Computed values

* Na2AgTlF6 in R3, No. 146, (11-20) plane strained biaxially by -1%: GGA-PBEsol energy relative to the unstrained cell 0.580 meV/atom, mean in-plane stress, positive in tension -0.476 GPa
* Nb3VSe10 in Pm, +2% biaxial strain in the (001) plane, other dimensions held: r²SCAN+D3(BJ) energy relative to the unstrained cell 7.052 meV/atom, mean in-plane stress, positive in tension 2.181 GPa